Calculated properties

We ran PBE0-D3(BJ)//ωB97X-D3(BJ) on the gas-phase ion-pair formation e⁻ + SeH(NEtMe) → SeH⁻ + NEtMe⁺ (rearranged) + e⁻ (remark: not checked against measurements) and found that its reaction threshold energy from thermochemistry at 0 K is 5.12 eV. When the gas-phase reaction MoCl4 + NH3 → MoCl3(NH2) + HCl is calculated with transition-state theory on ωB97M-V//PBE0-D3(BJ) (remark: not checked against measurements; the barrier from the reactants' complex may be much higher), the log10 k_eff (s⁻¹) per molecule at 100 Pa co-reactant pressure and 200 °C is -2.5, the log10 k_eff (s⁻¹) per molecule at 100 Pa co-reactant pressure and 300 °C is -1.4 and the log10 k_eff (s⁻¹) per molecule at 100 Pa co-reactant pressure and 400 °C is -0.6. We ran ωB97M-V//r²SCAN+rVV10 on the reaction Ru(tmm)(CO)3 → Ru(tmm)(CO)2* + CO (Ru(tmm)(CO)3 = tricarbonyl(trimethylenemethane)ruthenium) at a full inhibitor layer of trimethoxy(propyl)silane (bound by Si(nPr)(OMe)3 + H* → SiC5H13O2* + CH4O; 2.8 per nm²), less one molecule per cell, on a-SiO₂ with an OH site density of 4.1 sites/nm² (cell footprint 1.45 nm²) (remark: not checked against measurements; an unconfirmed saddle; one patch of a glass that a learned potential made; the slab has a lower form) and found that its energy of the transition state with respect to the separated reactants is 0.80 eV, its barrier height measured from the adsorbed state is 1.68 eV and its shift of the transition-state energy by the inhibitor, inhibited less uninhibited surface, each at its best site is -0.04 eV. We ran r²SCAN with semicore states on an O atom (bonded to 3 In and 1 Zn at 2.06 to 2.34 Å) in amorphous In-Ga-Zn oxide (In:Ga:Zn = 5:1:3) (defect-free, quenched sample 3) (remark: such values missed their lab check; a learned potential made the glass) and found that its C_Q(¹⁷O) is 3.46 MHz. We ran r²SCAN+rVV10 on a shorted capacitor of wurtzite GaN (0001) between RhAl(110) electrodes (8 cation planes thick, CsCl-type RhAl strained to fit the film, abrupt single-domain model, at the interface that the polarization points away from) (remark: not checked against measurements; the electrode is strained by up to 7.4%) and found that its areal number density of film Ga to electrode Al contacts is 2.3 per nm², its shortest distance from a film gallium atom to an electrode aluminum atom is 2.70 angstrom, its interatomic distance averaged over Ga(film)···Al(electrode) contacts is 2.70 angstrom, its areal number density of film Ga to electrode Rh contacts is 4.6 per nm², its shortest distance from a film gallium atom to an electrode rhodium atom is 3.03 angstrom and its interatomic distance averaged over Ga(film)···Rh(electrode) contacts is 3.03 angstrom. When rutile TiO2 with 1 Mg for Ti and 2 Ta for Ti in 16 formula units (lowest arrangement found, stress-free, space group Cm, the ideal rutile cell's axes a ≤ b) is calculated with PBEsol on r²SCAN+rVV10 geometries (remark: not checked against measurements; the rutile cell can't hold a distortion that may lower it), the site-averaged aa component of the Ti Born effective charge tensor is 6.01 e, the average Ti Born charge Z* parallel to b is 6.01 e, the average c-axis Born charge of titanium is 7.44 e, the site-averaged aa component of the Ta Born effective charge tensor is 7.60 e, the average Ta Born charge Z* parallel to b is 7.60 e and the average c-axis Born charge of tantalum is 8.18 e. When the band of the symmetric N-H stretch of NH2 bonded to Al (one mode per cell) at the reacting site after the step N-H* + Hf(NEtMe)4 → N-Hf(NEtMe)3* + HNEtMe on (NH₂ + H)/AlN(101̄0) at full coverage (one NH₂ atop each surface Al, one H atop each surface N) (cell covering 0.9 square nanometres) is calculated with DFT (PBEsol) (remark: the product may have lower forms), the mean length of the bonds involved in the stretch is 1.024 angstrom. When the dissociation of an isolated NbO(NH₂) molecule into Nb(NH₂) and O⁻ upon capture of a free electron is calculated with CCSD(T)//ωB97X-D3(BJ) (remark: not checked against measurements; some of this molecule's thresholds have a large triples correction), the reaction threshold energy from thermochemistry at 0 K is 6.07 eV. We ran DFT (r2SCAN) on interstitial H near the interface of amorphous Al2O3 on amorphous InGaZn4O7 (4.5 Å into the amorphous Al2O3 from interface 1, bonded to 1 O at charge +1, bonded to 2 Al at charge -1) (remark: one site in one model; the same calculation in HSE06 missed its lab check) and found that its Hubbard U of the defect level, U_eff, with q = 0 as the middle charge state is -3.47 eV. When the gas-phase ion-pair formation e⁻ + tBuNH2 → NHtBu⁺ (rearranged) + H⁻ + e⁻ (parent molecule: tert-butylamine) is calculated with CCSD(T)//ωB97X-D3(BJ) (remark: not checked against measurements), the reaction threshold energy from thermochemistry at 0 K is 8.58 eV. When a Ga atom (bonded to 5 O; 3.96 Å from the defect) at an O vacancy holding one H (charge -1; as H on metal; the missing O was bonded to 1 In, 1 Ga and 1 Zn; nearest metals Ga at 1.4 Å, In at 1.7 Å, Zn at 2.2 Å, Zn at 3.3 Å and In at 3.5 Å) in amorphous InGaZnO₄ is calculated with LAK on r²SCAN geometries (remark: such values missed their lab check; a learned potential made the glass; metals trap two of the electrons, and in HSE06 such forms are almost never as stable as charge +1), the nuclear quadrupole coupling constant C_Q of ⁷¹Ga is -9.9 MHz. We ran CCSD(T)//ωB97X-D3(BJ) on the gas-phase abstraction WCl6 + CH3 → WCl5 + CH3Cl (remark: the same calculation in ωB97M-V missed its lab check on activation energies; strong spin-orbit coupling is left out; its basis overbinds saddles with such heavy atoms, so the barrier is probably too low) and found that its activation enthalpy ΔH‡ at 298 K for the doublet pathway from isolated reactants is 4.9 kJ mol⁻¹. We ran RPBE on titanium cluster containing 5 atoms, supported on tungsten(110) (unreacted with the surface) (remark: the same calculation in r2SCAN+rVV10 missed its lab check) and found that its energy of the heaped or upright form less the flat-lying form is 1.92 eV. When the gas-phase reaction Ti(NMe2)4 → TiH(NMe2)3 + MeN=CH2 is calculated with r²SCAN-D4//PBE0-D3(BJ) (remark: not checked against measurements), the reaction enthalpy ΔHr at T = 298 K is 197.5 kJ mol⁻¹. When a shorted capacitor of polar (Pca21) Hf0.5Zr0.5O2 (001) between W(110) electrodes (8 cation planes thick, ordered alloy, bcc W strained to fit the film, abrupt single-domain model, polarization counted from cubic fluorite, with 1/2 N added for each outermost cation at its top interface, polarized away from the top interface, planes counted from the interface that the polarization points away from) is calculated with r²SCAN+rVV10 (remark: not checked against measurements), the DOS at the Fermi level in cation layer 1 is 0.065 per eV per cation, the DOS at the Fermi level in cation layer 2 is 0.0042 per eV per cation, the DOS at the Fermi level in cation layer 3 is 0.00018 per eV per cation, the DOS at the Fermi level in cation layer 4 is 1.9e-05 per eV per cation, the DOS at the Fermi level in cation layer 5 is 4.5e-05 per eV per cation and the DOS at the Fermi level in cation layer 6 is 0.00055 per eV per cation. We ran r²SCAN+rVV10 on a short-circuited SrMoO₃(001)/wurtzite Al₀.₆₇Sc₀.₃₃N(0001)/SrMoO₃(001) capacitor with SrO-terminated electrodes (8 cation planes thick, ordered alloy with zigzag chains of the rarer cation, cubic perovskite SrMoO3 strained to fit the film, abrupt single-domain model) (remark: not checked against measurements; an electrode reconstructed; sensitive to spin; carriers spilled into the film in r2SCAN+rVV10, so barriers and fields reflect a pinned band edge, not the interface) and found that its out-of-plane electric field in the film (negative when opposite to the polarization) is -16.3 MV/cm. When CCH₂CHC adsorbed on Ru(0001) already carrying 2.0 CN adsorbates per square nanometre (1.02 nm² of surface per periodic cell) is calculated with r²SCAN+rVV10//rev-vdW-DF2 (remark: the same calculation in rev-vdW-DF2 missed its lab check on clean surfaces), the ΔE_form (ref. CH₄(g) and H₂(g)) is 3.63 eV and the adsorption energy relative to that on the clean surface (positive = destabilized) is 0.08 eV. We ran scalar-relativistic MP2 on an isolated neutral Nb–Pt atom pair (lowest electronic state found, classical scattering, repulsive part of the potential, vs. center-of-mass energy) (remark: not checked against measurements; far from CCSD(T), as second order isn't enough) and found that its MTCS at 100 eV is 4.91 Å², its MTCS at 300 eV is 3.33 Å² and its MTCS at 1000 eV is 1.98 Å². We ran r²SCAN+rVV10 on gallium-doped Hf₀.₅Zr₀.₅O₂, antipolar orthorhombic phase (Pbca), 6.25% of cation sites doped, 1.56% of oxygen sites vacant as compensation (εxx = εyy = -1% referred to the polar phase's (001) plane, this phase's own lowest-energy orientation, one SQS realization, Hf₁₅Zr₁₅Ga₂O₆₃) and found that its ECN of Ga is 5.0, its average bond length of Ga is 1.976 angstrom, its ECN of Hf is 6.8, its average bond length of Hf is 2.127 angstrom, its ECN of Zr is 6.7 and its average bond length of Zr is 2.137 angstrom. When gas-phase Cl atom loss from NCl⁺ to form N⁺ is calculated with ωB97M-V//ωB97X-D3(BJ) (remark: not checked against measurements), the fragmentation energy at 0 K is 6.55 eV. We ran optB88-vdW//rev-vdW-DF2 on an adlayer of NH2 on Si-terminated hexagonal MoSi2(10-11) (1.07 nm² cell) (remark: not checked against measurements; the surface itself rearranges) and found that its mean reaction energy per adsorbate for forming the adlayer from NH₃(g) and H₂(g), at 7.5 nm⁻² is -0.86 eV, its mean reaction energy per adsorbate for forming the adlayer from NH₃(g) and H₂(g), at 9.4 nm⁻² is -0.79 eV, its mean reaction energy per adsorbate for forming the adlayer from NH₃(g) and H₂(g), at 11.2 nm⁻² is -0.74 eV, its mean reaction energy per adsorbate for forming the adlayer from NH₃(g) and H₂(g), at 12.2 nm⁻² is -0.69 eV and its mean reaction energy per adsorbate for forming the adlayer from NH₃(g) and H₂(g), at 13.1 nm⁻² is -0.58 eV. When the gas-phase dissociative ionization e⁻ + GaH3(thf) → GaH2(thf)⁺ + H + 2 e⁻ (thf: tetrahydrofuran) is calculated with CCSD(T)//ωB97X-D3(BJ) (remark: not checked against measurements), the reaction threshold energy from thermochemistry at 0 K is 8.77 eV. When H₃PO₄-mediated Ga–N bond scission in the GaN model cluster GaCl₂(H₂O)-NH₂ in water (microsolvated by 3 extra waters, 1 mol/L etchant, metal binds the entering ligand first) is calculated with ωB97M-V/SMD//B3LYP-D4 (remark: this method missed its lab check; in ωB97M-V/SMD it lies below a neighboring minimum, so is no barrier from that side; includes the metal's uptake of water; the metal may hold too few waters), the activation free energy from the separated reactants to the first transition state (Ga–O bond formation) at 25 °C is 20.4 kJ mol⁻¹. We ran hybrid DFT (HSE06) on a molybdenum substitutional on hafnium (Mo_{Hf}) in monoclinic HfO₂ (charge 0, spin 1, about C1 symmetry, nucleus: Mo with 7 O at 2.01 to 2.19 Å, part of the defect and with the most spin) and found that its atomic spin population (Voronoi partitioning) is 1.635 electrons, its s-orbital spin population in the atom's PAW sphere is 0.006 electrons, its atomic p spin population ρp (PAW sphere) is 0.001 electrons, its d-orbital spin population in the atom's PAW sphere is 1.485 electrons and its atomic f spin population ρf (PAW sphere) is 0.001 electrons.